DFT results

When the (001) surface plane of Ir2Co (#12) (12.0 Å thick film) is calculated with DFT-r2SCAN, the magnetic moment is 0.8 μB per atom.
When Fe5Si2Ge (#139) is calculated with mBEEF, the magnetic moment is 0.5 μB per atom.
When Sr2CoMoO6 (#87) is calculated with DFT-r2SCAN, the magnetic moment is 0.3 μB per atom.
We ran AM05 on CrNi2Rh (#123) and found that its magnetic moment is 0.4 μB per atom.